Calculated properties

crystal & space group & system & functional & remark & result \\
\hline
MgAl2O4 spinel & Fd-3m & Sb on Mg's site & r2SCAN with HSE06 band edges & the host's gap may be too narrow & charge-state transition level (+1/+2) referenced to the VBM 2.78 eV; charge-state transition level (+1/+2) under the CBM 4.40 eV; charge-state transition level (0/+1) referenced to the VBM 5.54 eV; charge-state transition level (0/+1) under the CBM 1.65 eV; charge-state transition level (-1/0) referenced to the VBM 6.35 eV; charge-state transition level (-1/0) under the CBM 0.83 eV \\
cubic BAs & F-43m & Sb on B's site, net spin 0 μB at charge +2 and 1 μB at charge +1 & r2SCAN & this method missed its lab check & charge-state transition level (+1/+2) referenced to the VBM 0.64 eV; charge-state transition level (+1/+2) under the CBM 0.74 eV \\
ZnTe & F-43m & Ni on Zn's site, net spin 2 μB at charge 0 and 1 μB at charge -1 & HSE06 & - & charge-state transition level (-1/0) referenced to the VBM 1.01 eV; charge-state transition level (-1/0) under the CBM 1.24 eV \\
Si$_2$CN$_4$ & Aea2, No. 41 & vanadium substitutional on silicon & r2SCAN with HSE06 band edges & less sure for a partly filled d or f shell; the carriers may be the host's own; a charge may not be stable; the host's gap may be too narrow; this method missed its lab check & charge-state transition level (-2/-1) referenced to the VBM 5.22 eV; charge-state transition level (-2/-1) under the CBM 0.55 eV \\